{"formula": "gaseous RuF(CO)", "case": "name: carbonylfluororuthenium", "xc": "ωB97X-D3(BJ)", "net Hirshfeld charge on the Ru atom [e]": 0.52, "net Hirshfeld charge on the F atom [e]": -0.41, "q_Hirshfeld(CO) [e]": -0.10, "Hirshfeld spin on Ru": 2.92, "Hirshfeld spin on F": 0.05, "Hirshfeld spin population on the carbonyl ligand": 0.03}
{"formula": "gaseous RuCp", "case": "name: (cyclopentadienyl)ruthenium", "xc": "ωB97X-D3(BJ)", "net Hirshfeld charge on the Ru atom [e]": 0.29, "cyclopentadienyl Hirshfeld charge q(Cp) [e]": -0.29, "Hirshfeld spin on Ru": 0.86, "Hirshfeld ρ_spin(Cp)": 0.14}
{"formula": "gaseous RuH2F2⁺", "case": "quartet, rearranged, cation of: difluorodihydridoruthenium", "xc": "ωB97X-D3(BJ)", "net Hirshfeld charge on the Ru atom [e]": 0.86, "lowest H Hirshfeld atomic charge [e]": 0.02, "highest Hirshfeld charge on any H atom [e]": 0.32, "lowest F Hirshfeld atomic charge [e]": -0.15, "highest Hirshfeld charge on any F atom [e]": -0.06, "Hirshfeld spin on Ru": 2.67}
{"formula": "gaseous RuMeF3⁻", "case": "quartet, anion of: trifluoro(methyl)ruthenium", "xc": "ωB97X-D3(BJ)", "net Hirshfeld charge on the Ru atom [e]": 0.47, "Hirshfeld partial charge on the methyl (Me) ligand [e]": -0.30, "lowest F Hirshfeld atomic charge [e]": -0.44, "highest Hirshfeld charge on any F atom [e]": -0.37, "Hirshfeld spin on Ru": 2.56, "Hirshfeld spin population ρs(CH₃)": 0.05}